Simulation summary

Compound & Space group & Theory & Result \\
\hline
Y3ReO8 & P21/c & DFT (r2SCAN) & Y 4d electron count per atom (filled states) 1.1; centroid of the occupied Y 4d PDOS (E_VBM = 0) -2.42 eV; Re 5d electron count per atom (filled states) 3.8; centroid of the occupied Re 5d PDOS (E_VBM = 0) -5.38 eV; O 2p electron count per atom (filled states) 4.8; centroid of the occupied O 2p PDOS (E_VBM = 0) -2.20 eV \\
orthorhombic Sm-Pd-Sn compound SmPdSn & Pnma & DFT (r2SCAN) & Sn 5p electron count per atom (filled states) 3.0; Sn 5p-band center vs. EF (occupied states) -2.42 eV \\